First-principles data

CaTlSCl in R3m, sheet, 2 layers; HSE06 (remark: doubtful); ionization energy: 7.6 eV
HfSbTe in #71; PBEsol; bulk modulus: 86 GPa
CaAg₂S₂ in #164; HSE06; formation energy: -1.0 eV/atom
Cs2PbCl2At2 in I4/mmm, neutral Cl-on-At antisite, 35-atom cell, from the pure elements; r2SCAN; formation energy: -0.6 eV
Cu₅Ge(100) slab in #12, 3.8 Å thin film; HSE06 (remark: doubtful); work function: 4.0 eV
Cu6BiPS8 in F-43m; r2SCAN; density: 4.849 g/cm³; mean distance to the nearest neighbour: 2.232 Å; lattice constant a: 10.63 Å; mean distance from Bi to its 4 nearest neighbours: 2.519 Å; mean distance from P to its 4 nearest neighbours: 2.164 Å
HfWO₄(100) slab in #109, 10.2 Å thin film; MS-PBEl (remark: doubtful: it includes the strain energy of another functional's geometry); surface energy: 0.9 J/m2
Na₂PdH₆ in #225; r2SCAN+rVV10; mean electron effective mass: 0.42 m_e
FeSb₄ in #5, ruthenium-on-iron substitution, on 1 of 6 sublattice sites; r2SCAN; lattice constant a: 6.050 Å; lattice constant b: 12.23 Å; lattice constant c: 6.593 Å; mean distance from the doped site to its 6 nearest neighbours: 2.635 Å; change in volume per atom: 0.991 %
CaCuPtO4 in Imma, neutral Cu vacancy, 28-atom cell; LC-ωPBE (remark: doubtful: the moment doesn't fit the electron count, so bands are partly filled on this k-mesh); calculated widest gap near the Fermi level: 0.899 eV; calculated gap between filled and empty levels: 0.000 eV; net spin moment of the cell: 1.5 μB; largest spin moment on one atom: 0.747 μB
ramsdellite TiO₂, zinc-on-titanium substitution, on 1 of 8 sublattice sites; HSE06; calculated widest gap near the Fermi level: 1.842 eV; calculated gap between filled and empty levels: 1.842 eV; net spin moment of the cell: 2 μB; largest spin moment on one atom: 0.679 μB; vs measured: undoped TiO2 (anatase, I41/amd): band gap = 3.2 eV (bulk)
FeCo₂Ni₅ in #65; optB88-vdW (remark: doubtful: it includes the strain energy of another functional's geometry); energy of mixing from Co3Ni5 and Fe3Ni5 in the Cmmm structure: 3.329 meV/atom
ZrB12 in Fm-3m, (001) surface, 11.0 Å film; LDA; work function: 5.4 eV
NbSe₂IBr in #2, nanosheet, 1 layer thick; r2SCAN+rVV10; ionization energy: 5.5 eV
IrAsTe(001) slab in #198, 9.2 Å thin film; HSE06; calculated smallest direct gap: 0.801 eV
BeInAlSe4 in I-4, neutral Be vacancy, 56-atom cell; r2SCAN; mean outward shift of the defect site's first shell of neighbours: -0.203 Å; largest shift of a host atom: 0.727 Å